Within PBEsol, Ge₂SiN₄ (Imma) is found to have an effective mass of electrons of 0.39 m_0.

double perovskite Cs₂NaYCl₆ was studied in GLLB-SC, where its effective mass of electrons equals 1.56 m_0.